hybrid DFT (HSE06) gives Mg2Cd2ZnTe5 [R3m] (+2.25% shear strain between [0001] and [1-100]) a computed minimum vertical band gap of 2.030 eV.
In experiments on Tl2WO4 (phase not stated), the refractive index is 2.08 (at 589 nm). DFT (r2SCAN) gives Tl2WO4 [I-42m] a lowest q = 0 optical phonon frequency ν_opt (minus sign if imaginary) of -38.06 1/cm, a one-third of the trace of the high-frequency dielectric tensor of 3.062, an orientationally averaged refractive index in the long-wavelength limit of 1.750 and an optical anisotropy Δn (ne − no) of 0.018.
DFT (r2SCAN) predicts that SrCuH3 [Cmc21] (remark: without LO-TO splitting) has a top zone-centre optical mode of 1572 1/cm.
DFT-PBEsol predicts that Cd5ZnSeS3Te2 [Cm] ((010)-plane biaxial strain: -1%) has an atomic volume of 27 Å³/atom.